Simulation summary

Formula	Symmetry	Case	Method	Remark	Result
hexagonal La2O3	P-3m1	N-Si pair (N_O–Si_La), in its lowest form at each charge	DFT-HSE06	not checked against measurements	charge-state -2 relaxation volume, Fermi level pinned to the valence band edge 8.4 Å³; relaxation volume in charge state -2 with the Fermi level at the conduction band minimum 6.7 Å³; biaxial strain coefficient of the formation energy ((001) plane, tensile strain positive) in charge state -2, Fermi energy at the valence-band maximum -75 meV/%; strain sensitivity of the defect formation energy under [100] uniaxial tensile stress, signed minimum over orientations (q = -2, Fermi level at VBM) -26 meV/%; upper limit over orientations of the formation energy vs. tensile strain slope, uniaxial stress along [100], charge -2, Fermi energy at the valence band edge -5 meV/%
Ge(100)-(2×1), with one H on each dimer atom	-	etch step (*Ge)2GeCl2 → the surface without it + GeCl2(g) (GeCl2 leaving; once the site has reacted with 1 HCl), 1.28 nm² cell	r2SCAN+rVV10	not checked against measurements	reaction energy to the adsorbed final state, before desorption 2.00 eV
Si(111):OH (1 ML, atop every top Si)	-	one impact of a neutral 50 eV Ar atom, incident along the normal, on a line that passes 1.68 Å from O 1.7 Å above the top and 1.72 Å from Si at the top, slab at 0 K, at the moment of the greatest force on the projectile	r2SCAN molecular dynamics	one trajectory, not a mean	force experienced by the projectile 49.0 eV/Å; instantaneous distance of the projectile from the nearest silicon atom 1.47 Å; kinetic energy E_kin of the bombarding particle 13.06 eV
amorphous In-Ga-Zn-O (In:Ga:Zn = 2:1:3)	-	O atom (neighbours In at 2.12 Å (which has 6 O), In at 2.13 Å (6 O), In at 2.21 Å (6 O), In at 2.26 Å (6 O)), defect-free, quenched sample 7, 1 eV broadening, energy scale calibrated to ZnO's measured peak	r2SCAN with a full core hole	such values missed their lab check; a learned potential made the glass	X-ray absorption onset E_onset at the O K edge (0.25 Mb criterion) 531.82 eV; center of mass of the O K-edge XAS spectrum between 528 and 548 eV 538.09 eV; E_peak (O K-edge XAS, peak 1 of 3) 533.6 eV; photon energy of O K-edge absorption peak 2 of 3 538.0 eV; energy position of peak 3 of 3 in the O K-edge absorption spectrum 540.3 eV
gaseous Hf(NHMe)(NMe2)3⁻	-	doublet, anion of: tris(dimethylamido)(methylamido)hafnium	ωB97X-D3(BJ)	the ion is at best metastable	Hirshfeld atomic charge of Hf 0.42 e; net Hirshfeld charge of the MeNH ligand -0.35 e; lowest Hirshfeld charge on a single dimethylamido ligand -0.42 e; highest Hirshfeld charge on an NMe2 ligand -0.33 e; Hirshfeld spin on Hf 0.72; Hirshfeld group spin population of the NHMe fragment 0.10
H-modified Cu(111) (9.1 H nm⁻² added to the bare surface)	-	recoil ejection of H from the surface, kick along the outward normal to the H atom, which has 3 H-Cu bonds to the surface and is outermost, 0.66 nm² cell at 0 K	DFT-r2SCAN	-	⟨d(H-Cu)⟩ to the surface before the kick 1.73 Å; q_Bader of the kicked H (before the kick) -0.26 e; mean Bader charge on the bonded Cu neighbors before the kick 0.17 e
zinc blende AlN with Be on 16.7% of the cation sites and Zr on 16.7% of the cation sites	-	stress-free, one quasi-random Al32Be8Zr8N48 cell	DFT-PBEsol	not checked against measurements; sensitive to the k-mesh or electronic state	energy relative to the wurtzite phase 59.5 meV per formula unit
the reaction Al(CH3)2Cl* → Al(CH3)2* + Cl* on Al/Rh-terminated RhAl(110) precovered with 3.0 CH2CHCH2 per nm²	-	1.01 nm² cell	r2SCAN+rVV10//rev-vdW-DF2	the same calculation in rev-vdW-DF2 missed its lab check on clean surfaces' barriers	E_a from the adsorbed reactant 0.63 eV; E_TS relative to the gas-phase reactant -1.09 eV; ΔΔE_TS (covered − clean, each vs. gas phase) 0.74 eV
amorphous HfO2/amorphous InGa3Zn2O8 heterostructure	-	In atom (bonded to 6 O at 2.05 to 2.35 Å; 3.6 Å from the defect's centre; 2.4 Å into the amorphous InGa3Zn2O8 from the interface) at an O vacancy with added 2 H (charge +4; 1.0 Å into the amorphous HfO2 from the interface) in a stack	PBEsol ΔSCF on HSE06 geometries	atoms' shifts narrowly missed their lab check; one small model of the interface; includes a wider rearrangement of the stack; the passivant doesn't stay bonded at the defect	change in the same atom's In 3d binding energy on introducing the defect 0.48 eV; initial-state contribution to the In 3d core-level shift relative to the same atom without the defect 0.43 eV; core-hole screening contribution to the In 3d shift with respect to the same atom in the absence of the defect 0.05 eV
4H-SiC	-	Si-site Os (Os_Si), 4H polytype, charge +1, spin 1/2, on the quasi-cubic site of Si, about Cs symmetry, nucleus: Si with 4 C at 1.87 to 1.90 Å, 3.14 Å from the atom with the most spin, mean of 2 alike	DD-PBE0 on HSE06 geometries	-	spin-up minus spin-down electron count in the atom's Voronoi cell 0.016 electrons
GaN(10-10), with one F on each top Ga and one H on each top N	-	band of the antisymmetric Ga-N stretch of NH bonded to three Ga (11 modes per cell), 1.0 nm² cell	r2SCAN+rVV10	less sure, as it couples to atoms that were held	intensity-weighted band centre (harmonic) 598 cm-1; harmonic frequency of the deuterated isotopologue (D replacing H) 552 cm-1
amorphous Ga-Zn oxide (Ga:Zn = 1:2)	-	Zn atom (with a share of the trapped electrons; neighbours O at 1.97, 2.00 and 2.03 Å; nearest metal Ga at 2.37 Å; 2.61 Å from the defect) at interstitial H (charge -1; as a hydroxyl; nearest metals Zn at 2.4 Å, Zn at 2.5 Å, Zn at 2.6 Å, Zn at 2.6 Å and Ga at 3.2 Å)	DFT-r2SCAN	such values missed their lab check; a learned potential made the glass; metals trap two of the electrons, and in HSE06 such forms are almost never as stable as charge +1; includes a lasting rearrangement of the glass	nuclear quadrupole coupling constant C_Q of ⁶⁷Zn 15.3 MHz; electric field gradient asymmetry parameter 0.74
polar orthorhombic Hf0.5Zr0.5O2(111) thin film (space group Pca2_1) with rhodium (111) top and bottom electrodes shorted together	-	6 cation planes thick, ordered alloy, fcc Rh strained to fit the film, abrupt single-domain model, polarization counted from cubic fluorite, with 1/2 F added for each outermost cation at its top interface, polarized away from the top interface	TASK on r2SCAN+rVV10 geometries	not checked against measurements	change in conduction band offset at the top electrode relative to the stoichiometric interface 0.02 eV
a-InZnO (In:Zn = 1:5)	-	O atom (neighbours Zn at 1.97 Å (which has 4 O), In at 2.06 Å (4 O), In at 2.10 Å (5 O); 2.43 Å from the defect) at an O vacancy holding one H (charge +1; as H on metal; the missing O was bonded to 2 In and 2 Zn; nearest metals Zn at 1.9 Å, In at 2.2 Å, In at 2.4 Å, Zn at 2.7 Å and Zn at 3.6 Å)	LAK on r2SCAN geometries	such values missed their lab check; a learned potential made the glass	¹⁷O QCC (C_Q) 4.95 MHz; electric field gradient asymmetry parameter 0.47
(101) surface of α-cristobalite SiO2 with 4.9 Q³ silanols/nm²	-	band of the Si-O stretch of OH bonded to Al and Si (one mode per cell) at the reacting site after the step O-SiMe3* + Al2Me6 → O-Al2Me5* + SiMe4 (earlier: SiMe3(NMe2) binds at O-H and loses NMe2 as HNMe2), 1.6 nm² cell	DFT-PBEsol	not checked against measurements; the product may have lower forms	per-cell infrared absorption intensity for light polarized normal to the surface 8.2 km/mol
amorphous In-Ga-Zn oxide (In:Ga:Zn = 3:2:1)	-	O atom (bonded to 3 In and 1 Ga at 1.85 to 2.52 Å), defect-free, quenched sample 5	DFT-r2SCAN	such values missed their lab check; a learned potential made the glass	¹⁷O QCC (C_Q) 3.05 MHz; electric field gradient asymmetry parameter 0.49
wurtzite ZnO(0001) film sandwiched between O-terminated IrO2(101) electrodes under short-circuit conditions	-	8 cation planes thick, rutile IrO2 strained to fit the film, abrupt single-domain model, at the interface that the polarization points away from	r2SCAN+rVV10	not checked against measurements	Zn(film)–O(electrode) contacts per unit interface area 5.5 per nm²; minimum distance between Zn in the film and O in the electrode 1.96 Å; mean interfacial bond length between film Zn and electrode O 1.99 Å; O(film)–Ir(electrode) contacts per unit interface area 8.3 per nm²; minimum distance between O in the film and Ir in the electrode 1.96 Å; mean interfacial bond length between film O and electrode Ir 2.01 Å
gaseous Ti(OMe)4(AsH3)	-	name: (arsine)tetramethoxotitanium	G0W0@ωB97X-D3(BJ)//ωB97X-D3(BJ)	not checked against measurements	binding energy of occupied level 13 counted down from the HOMO, degenerate levels counted once 29.9 eV
formerly bare ZrN(100) after exchanging 9.5 N per nm² for F at 3 F per N	-	reaction N(surface) + 3 HF(g) → 3 F(surface) + NH3(g), 0.84 nm² cell	rev-vdW-DF2//r2SCAN+rVV10	not checked against measurements; a rebuilt layer, which a real surface needn't reach; its electronic state is in doubt	integral reaction energy at this coverage, averaged from zero coverage -3.48 eV; average reaction energy from 7.2 per nm² to this coverage -3.37 eV
Si-Si cleavage reaction between F⁻(aq) and the Si(SiH3)(OH)2-SiH3 cluster model of silicon	-	6 further explicit waters, etchant at 1 mol/L, associative path	r2SCAN-D4/SMD//B3LYP-D4	this method missed its lab check	largest free energy barrier at 25 °C measured from the reactants or any preceding minimum 41.7 kJ/mol; log10 of the per-bond transition state theory rate in s⁻¹ at 25 °C in 1 M etchant 5.5
hydroxylated α-Al2O3(0001) termination with 15.3 μ-OH/nm²	-	C atom (bonded to 2 H and 2 C; one of 2 alike) of intact adsorbed Mg(EtCp)2, coverage 0.73 per nm²	r2SCAN ΔSCF on r2SCAN+rVV10 geometries	not checked against measurements; partly dissociated, with a bond stretched by over 18%	core-level C 1s binding-energy shift (relative to C bonded to 2 H and 2 C in gaseous Mg(EtCp)2) -2.38 eV; initial-state part of the C 1s shift (relative to C bonded to 2 H and 2 C in gaseous Mg(EtCp)2) -1.62 eV; final-state (screening) part of the C 1s shift (relative to C bonded to 2 H and 2 C in gaseous Mg(EtCp)2) -0.76 eV
Ti	P63/mmc	silver on the titanium sublattice at the γ_us configuration for (10-10) slip by 1/3[-12-10]	DFT-r2SCAN	this method probably overstates the magnetism	μ(Ag) at the nearest site to the fault plane 0.03 Bohr magnetons; m_Ag away from the fault (bulk-like site) 0.00 Bohr magnetons
pristine Nb(110) surface	-	reaction WCl5 → WCl4* + Cl* (dissociative adsorption), 1.23 nm² cell	rev-vdW-DF2//r2SCAN+rVV10	r2SCAN+rVV10 missed its lab check on barriers	E_a (relative to the adsorbed state) 0.09 eV; transition-state energy relative to the separated reactants -7.05 eV
GaSb	F-43m	under a constant hydrostatic pressure of 8 GPa, in tension along [111], other stresses relaxed, stress and strain counted from the hydrostatic state	RPBE	not checked against measurements	ideal tensile strength σ_ideal at the first Cauchy stress maximum 13.9 GPa; engineering strain corresponding to the ideal tensile strength 20 %
2H-MoS2	-	C-Re pair (C_S–Re_Mo), 2H polytype, at the measured lattice, charge 0, Cs symmetry, local vibrational mode: the 2nd highest of 3	DFT-r2SCAN	-	harmonic vibrational frequency shift on substituting ¹³C for the defect's ¹²C -22.0 cm-1
the transition state of the gas-phase ligand exchange Co(acac)2 + AlH(CH3)2 → CoH(acac) + Al(acac)(CH3)2	-	quartet path, step 1 of 2; acac: acetylacetonate	ωB97X-D3(BJ)	-	magnitude of the imaginary vibrational frequency 61 cm-1; Hirshfeld group charge Q of the atoms originating from the first reactant 0.26 e; spin density summed over the first reactant's atoms 2.98
reaction Co(acac)2(g) + 6 HCOOH(g) → Co(s) + 16 CO(g) + 13 H2(g)	-	acac: acetylacetonate	ωB97M-V with measured sublimation enthalpies	this method missed its lab check	change in enthalpy on reaction, ΔH, at 298 K 13.86 eV
platinum volume diffusion in crystalline fcc iridium	-	-	RPBE	the same calculation in r2SCAN missed its lab check	migration energy of the Pt–vacancy pair on Ir sites 2.49 eV
a-InGaO (In:Ga = 1:1)	-	O vacancy holding two H (charge 0)	DFT-r2SCAN	not checked against measurements; a learned potential made the glass; with the core hole its sign may differ; some sites include a lasting rearrangement of the glass	initial-state O 1s binding energy shift (averaged over O atoms within 4 Å of the defect, relative to the same atoms in the defect-free structure, mean of 8 sites) -0.01 eV; initial-state ΔE_B(O 1s) (mean for the defect's O neighbors within 4 Å, referenced to the same atoms in the defect-free cell, lowest of 8 sites) -0.11 eV; maximum over 8 defect sites of the mean initial-state O 1s core-level binding-energy shift of O atoms within 4 Å of the defect, relative to the same atoms without the defect 0.03 eV; scatter (1σ) of the initial-state O 1s binding-energy shift among 8 sites, each averaged over the O within 4 Å of the defect, relative to the same atoms without it 0.05 eV
MgZnO2:H (Pmc2₁, No. 26) with H substituting for 1.56% of the O (6.6×10²⁰ cm⁻³)	-	ordered alloy, periodic array of neutral dopants, site beside 2 Mg and 2 Zn, at the undoped r2SCAN lattice, site symmetry m, no spin-orbit coupling	LAK on r2SCAN geometries	not checked against measurements; another form is close in energy, and other methods may prefer it	doping-induced valence band edge shift (aligned at the host cores) -0.014 eV; spectral weight retained by the valence band edge 92 %; fraction of the valence band edge state on hydrogen 0.0 %; E_C(doped) − E_C(undoped) with the host cores aligned 0.086 eV; band-unfolding weight of the CBM state 98 %; H-projected weight of the conduction-band edge 1.3 %
bare Ta(110)	-	Si atom (in C4H12NSi; bonded to N and 2 C, and to 3 Ta of the surface) of reacted SiMe2(NMe2)2 (split into C4H12NSi (on Ta), C2H5N (on Ta) and H (on Ta)), coverage 0.81 per nm²	RPBE ΔSCF on r2SCAN+rVV10 geometries	not checked against measurements; other products may be lower	core-level Si 2p3/2 binding-energy shift (relative to Si bonded to 2 N and 2 C in gaseous SiMe2(NMe2)2, after adding the adsorbate-free surface's work function) -0.98 eV
Si-Br bond breaking on halogen-etched silicon with H2O as the attacking species (Si(SiH3)3-Br cluster, aq.)	-	1 further explicit water, in pure water, associative path	B3LYP-D4/C-PCM	this method missed its lab check; rough, as its top isn't a saddle	Gibbs free energy increase at 25 °C between the two points that define the ωB97M-V barrier 67.9 kJ/mol